rev-vdW-DF2//r2SCAN+rVV10 run on otherwise chlorine-covered silicon (001)-(2×1) surface with SB steps in the rebonded configuration, reaction H* + H* → H2(g) (recombinative desorption) at two neighbouring rebonded atoms at a step's foot (Ge-H and Ge-H), 4.73 nm² cell (remark: not checked against measurements; a state with two lone dangling bonds may have a lower, spin-polarized form; its electronic state is in doubt) finished: reaction energy with products still adsorbed = 1.37 eV, energy cost of desorbing the gaseous product from the surface = 0.14 eV
rev-vdW-DF2//r2SCAN+rVV10 run on amorphous Si₃N₄ with 4.3 NH₂ and 4.3 NH per 100 Å² of surface, reaction [CHO2]* + Ru(EtCp)2 → EtCp* + [CHO2]Ru(EtCp) (Ru(EtCp)2 = bis(ethylcyclopentadienyl)ruthenium) at a full inhibitor layer of HCOOH (bound by HCOOH + NH2* → CHO2* + NH3; 4.3 per nm²), 1.16 nm² cell (remark: not checked against measurements; its edge-sharing tetrahedra may be unusually reactive; one patch of a glass that a learned potential made; the slab has a lower form) finished: final-state energy with products adsorbed, relative to reactants at infinite separation = 2.13 eV, ΔEr for non-interacting reactants going to non-interacting products = 3.08 eV
optB88-vdW//rev-vdW-DF2 run on surface reaction TiBr₄* + AlI₂* → AlBrI₂* + TiBr₃* on the Al-terminated γ-TiAl(110) surface (remark: this method puts whole depositions too far uphill) finished: energy of reaction with all species adsorbed separately = 0.26 eV
RPBE//rev-vdW-DF2 run on the reaction Ru(CH2CHCH2)(cod)* → Ru(cod)* + CH2CHCH2* on Ru(0001), cod: 1,5-cyclooctadiene (remark: this method puts whole depositions too far uphill) finished: energy of reaction with all species adsorbed separately = -0.41 eV
r2SCAN+rVV10 run on Si(111), with one H on each top Si atom, etch step (*Si)SiF3 → *SiF + SiF2(g) (SiF2 leaving; once the site has reacted with 2 HF), 1.15 nm² cell (remark: this method missed its lab check on desorption) finished: reaction energy including product desorption = 2.18 eV, desorption energy of the gaseous reaction product = 0.40 eV
rev-vdW-DF2//r2SCAN+rVV10 run on AlN(0001) with three NH₂ and one NH₃ per four surface Al atoms, reaction AcOH → C2H3O2* + H* (AcOH = acetic acid), 1.00 nm² cell (remark: not checked against measurements; the polar slab has an unscreened field) finished: final-state energy with products adsorbed, relative to reactants at infinite separation = -0.76 eV
rev-vdW-DF2//r2SCAN+rVV10 run on clean platinum (111) surface, reaction MoO2Cl2 → MoOCl2* + O* (dissociative adsorption), 1.07 nm² cell (remark: not checked against measurements; its electronic state is in doubt) finished: reaction energy at the most stable site found, from separated reactants to product = -0.48 eV
r2SCAN+rVV10//rev-vdW-DF2 run on formation of cyclo[C(CHCH₂)CHCHCHCH]* and H* from cyclo[C(CHCH₃)CHCHCHCH]* on the Rh(111) facet (remark: not checked against measurements; the slab's lower magnetic state isn't used) finished: energy of reaction with all species adsorbed separately = -0.24 eV